First-principles data

compound  symmetry  functional  unscreened plasma energy of free electrons [eV]  least unscreened plasma energy over polarisations [eV]  lowest plasmon [eV]  plasmonic quality −ε1/ε2 at 633 nm  sunlight absorbed by an opaque piece [%]  daylight through a 10 nm film [%]
intermetallic MgHf2Pd3  #123  r2SCAN  5.27  4.30  12.17  0.87  37  50